DFT results

Pb2HfTiO6 in I4/m, -3% uniaxial strain along [100]
functional: MACE-MPA-0 (machine-learned potential)
mean atomic volume: 13.2 Å3/atom

CaSrSn2O6 in #123
functional: rigid-ion Morse (force field)
remark: without LO-TO splitting
highest Γ-point phonon frequency: 836 cm-1